Q: What does r2SCAN+rVV10 give for Hf–Al–Si–O–N glass (21.6 at.% Hf, 13.5 at.% Al, 3.5 at.% Si, 42.9 at.% O and 18.4 at.% N) (remark: a learned potential made the glass)?
A: The harmonic specific heat at 100 K is 0.125 J g⁻¹ K⁻¹, the harmonic specific heat at 150 K is 0.193 J g⁻¹ K⁻¹, the harmonic specific heat at 200 K is 0.251 J g⁻¹ K⁻¹, the harmonic specific heat at 250 K is 0.296 J g⁻¹ K⁻¹, the harmonic specific heat at 300 K is 0.331 J g⁻¹ K⁻¹ and the harmonic specific heat at 400 K is 0.379 J g⁻¹ K⁻¹.

Q: What does r2SCAN+rVV10 give for amorphous Hf57Sc43 oxide (remark: a learned potential made the glass)?
A: The harmonic specific heat at 100 K is 0.137 J g⁻¹ K⁻¹, the harmonic specific heat at 150 K is 0.214 J g⁻¹ K⁻¹, the harmonic specific heat at 200 K is 0.275 J g⁻¹ K⁻¹, the harmonic specific heat at 250 K is 0.320 J g⁻¹ K⁻¹, the harmonic specific heat at 300 K is 0.353 J g⁻¹ K⁻¹ and the harmonic specific heat at 400 K is 0.393 J g⁻¹ K⁻¹.

Q: What does r2SCAN+rVV10 give for amorphous Sb30Se70 (remark: a learned potential made the glass)?
A: The harmonic specific heat at 500 K is 0.268 J g⁻¹ K⁻¹ and the harmonic specific heat at 600 K is 0.269 J g⁻¹ K⁻¹.

Q: What does r2SCAN+rVV10 give for amorphous As42Se35Te23 (remark: a learned potential made the glass)?
A: The harmonic specific heat at 100 K is 0.206 J g⁻¹ K⁻¹, the harmonic specific heat at 150 K is 0.241 J g⁻¹ K⁻¹, the harmonic specific heat at 200 K is 0.257 J g⁻¹ K⁻¹, the harmonic specific heat at 250 K is 0.265 J g⁻¹ K⁻¹, the harmonic specific heat at 300 K is 0.270 J g⁻¹ K⁻¹ and the harmonic specific heat at 400 K is 0.275 J g⁻¹ K⁻¹.

Q: What does r2SCAN+rVV10 give for amorphous Zr64Ti8Nb6Te22 oxide (remark: a learned potential made the glass)?
A: The harmonic specific heat at 500 K is 0.527 J g⁻¹ K⁻¹ and the harmonic specific heat at 600 K is 0.544 J g⁻¹ K⁻¹.

Q: What does r2SCAN+rVV10 give for amorphous In83Sn17 oxide (remark: a learned potential made the glass)?
A: The harmonic specific heat at 500 K is 0.417 J g⁻¹ K⁻¹ and the harmonic specific heat at 600 K is 0.428 J g⁻¹ K⁻¹.

Q: What does r2SCAN+rVV10 give for Si–Mg–Y–O glass (19.1 at.% Si, 10.3 at.% Mg, 8.8 at.% Y and 61.8 at.% O) (remark: a learned potential made the glass)?
A: The harmonic specific heat at 100 K is 0.239 J g⁻¹ K⁻¹, the harmonic specific heat at 150 K is 0.379 J g⁻¹ K⁻¹, the harmonic specific heat at 200 K is 0.492 J g⁻¹ K⁻¹, the harmonic specific heat at 250 K is 0.581 J g⁻¹ K⁻¹, the harmonic specific heat at 300 K is 0.651 J g⁻¹ K⁻¹ and the harmonic specific heat at 400 K is 0.751 J g⁻¹ K⁻¹.

Q: What does r2SCAN+rVV10 give for Zn–Ga–W–O glass (25.5 at.% Zn, 10.9 at.% Ga, 5.4 at.% W and 58.2 at.% O) (remark: a learned potential made the glass)?
A: The harmonic specific heat at 100 K is 0.210 J g⁻¹ K⁻¹, the harmonic specific heat at 150 K is 0.294 J g⁻¹ K⁻¹, the harmonic specific heat at 200 K is 0.358 J g⁻¹ K⁻¹, the harmonic specific heat at 250 K is 0.406 J g⁻¹ K⁻¹, the harmonic specific heat at 300 K is 0.441 J g⁻¹ K⁻¹ and the harmonic specific heat at 400 K is 0.486 J g⁻¹ K⁻¹.